formula  symmetry  theory  remark  net magnetic moment μ [μB/atom]
NbCoB  P-62m  r²SCAN  -  0.00
hexagonal strontium mercury germanide SrHgGe  P6₃mc  GGA-PBE  -  0.00
cubic gadolinium iron telluride Gd₂FeTe₄  Fd3̄m  r²SCAN  the magnetic order is undecided  2.57
orthorhombic thallium silver indium telluride Tl₂Ag₃InTe₄  Pmn2₁  GGA-PBEsol  -  0.00
tetragonal sodium silver tantalum telluride NaAg₂TaTe₄  I4̄2m  r2SCAN+rVV10  -  0.00
tetragonal calcium gold antimonide Ca₂AuSb  I4₁/amd  r2SCAN+rVV10  -  0.00
orthorhombic niobium tungsten boride NbWB₂  Amm2  GGA-PBE  -  0.00
rhombohedral nickel ruthenium chloride NiRuCl₆  R3̄  r2SCAN+U  -  0.00
triclinic silver bismuth fluoride AgBi₂F₁₂  P1̄  r2SCAN+rVV10  -  0.00
orthorhombic lithium iron nitride Li₅Fe₂N₄  I222  GGA-PBE  -  0.00
tetragonal Cd₄OF₆  P4₂/nmc  r²SCAN  -  0.00
orthorhombic cesium lanthanum hafnium oxide CsLaHf₂O₆  Cmmm  r²SCAN  -  0.00
orthorhombic cadmium scandium indium sulfide CdScInS₄  Imma  r²SCAN  -  0.00
hexagonal calcium selenide CaSe  P6₃/mmc  r²SCAN  -  0.00
monoclinic Hg₃K₂Ge₂Te₈  C2  r2SCAN+rVV10  -  0.00
orthorhombic CdPbOCl₂  Pnma  r²SCAN  -  0.00